Calculated properties

Formula; Symmetry; Method; ΔE_f [eV atom⁻¹]; experiment
La4Ni3Ir; Imm2; r²SCAN; -0.41; -
Co₃Pt₇Ga₂; P-3m1; r²SCAN; -0.22; -
Cd2Hf3O8; C2/m; r²SCAN; -2.92; -
Sc3ZrN; Pm-3m; r²SCAN; -0.68; -
Pb₂ZrO₆; P2₁/c; r²SCAN; -1.84; -
Ni6ZnSnN2; P4/mmm; r²SCAN; -0.10; -
GeO(SeO₄); C2/c; r²SCAN; -1.00; -
La3WO6Cl3; P63/m; r²SCAN; -3.22; -
TiTaAl₆; P4/mmm; r²SCAN; -0.41; -
ordered Cs₀.₅Na₀.₅HfTa₁₆Bi₂; P4mm; r2SCAN+rVV10; -0.02; -
Sc₄Se₂S; Cmmm; r²SCAN; -1.58; -
CuGa₃O₅; P-6m2; r2SCAN+U+rVV10; -1.86; -
titanium(III) oxide; C2/c; r2SCAN+U+rVV10; -3.15; Ti2O3 (R-3c): formation enthalpy = -1520 kJ/mol, or -3.151 eV/atom (298 K)
PdIn₂O₄; P2₁/c; r2SCAN+rVV10; -1.47; -
Be₃AlN₃; P-31m; r²SCAN; -1.15; -
defect chalcopyrite zinc aluminum telluride; -; r²SCAN; -0.58; -
LiAl₂O₂N; Pnnm; r2SCAN+rVV10; -2.54; -
YbCu₁₅ZnGa₁₅Te₃₂; P1; HSEsol; -0.43; -
BaNiC₂; P4/mmm; r2SCAN+rVV10; -0.10; -
PdSb₃₂O₄₇; P1; HSEsol; -1.28; -
Y₁₀Pt₅Bi; P4/nbm; BEEF-vdW; -0.93; -
Bi2O3; P-4; r2SCAN+D4; -1.25; Bi2O3 (P21/c): formation enthalpy = -577 kJ/mol (298 K)
Mo3Si5; P4/mmm; r²SCAN; -0.33; -
Y₂AlBN₄; I-4; HSE06; -1.15; -